Calculated properties

Task: estimate the GGA-PBEsol result for Zn2CdHg2Se2Te3 (space group P1) (Cm order with 46% unlike pairs).
Answer: total energy minus that of the Cm configuration in which 54% of pairs are unlike 1.037 meV/atom

Task: estimate the vdW-DF-C09 result for ordered InP₀.₃₇₅Sb₀.₆₂₅ (space group Cm) (Cm-type order, 42% pairs of dissimilar atoms) (remark: doubtful: it includes the strain energy of another functional's geometry).
Answer: total energy minus that of the Cm configuration in which 54% of pairs are unlike 4.359 meV/atom